Simulation summary

formula  space group  case  method  remark  result
Rb$_{2}$SrZn$_{2}$S$_{4}$  C2/m  on the lattice of Cs2SrZn2S4  DFT-PBEsol  -  Voigt–Reuss–Hill shear modulus 12.31 GPa; modulus of elasticity (Hill average) 30.47 GPa; isotropic Poisson ratio (VRH) 0.238; polycrystalline longitudinal sound velocity 3.186 km s⁻¹; transverse sound velocity v$_{t}$ of the polycrystalline aggregate 1.868 km s⁻¹
Rb2FeF5  P4/mmm  -3% uniaxial strain along [001]  DFT-r2SCAN  -  magnetic moment 0.0 Bohr magnetons per atom
CsPrS$_{2}$  R$\bar{3}$m  at 1 GPa  PBEsol+U  doubtful: the cell isn't fully relaxed  magnetic moment 0.5 Bohr magnetons per atom
PbMg$_{7}$S$_{6}$Se$_{2}$  P3m1  -  DFT-HSE06  -  calculated density 3.038 g/cm³; average distance from each atom to its closest neighbor 2.494 Å; a-axis length 4.092 Å; unit-cell parameter c 27.42 Å; ⟨d⟩ from the Pb site to its 4 NNs 2.827 Å